Computed values

BaMg₅Au₂ (Immm); PET-OMAD-S (machine-learned potential) (remark: without LO-TO splitting); highest zone-center phonon frequency: 286 cm⁻¹
CoNi2Cu (P4/mmm); DFT-PBEsol (remark: without LO-TO splitting); highest zone-center phonon frequency: 300 cm⁻¹